DFT results

ordered BaSn₀.₇₅Ge₂.₂₅ in Cm, no. 8 was studied in HSE06, where its calculated band gap equals 0.00 eV.